Simulation summary

formula	system	functional	remark	harmonic frequency [cm^-1]
β-N₄Si₃	silicon-site magnesium complexed with silicon-site carbon, charge -1, C1 symmetry, local vibrational mode: the highest of 3 found about its light atoms, mainly a stretch of N-C	RPBE at r2SCAN's lattice	further local modes may be missing	1439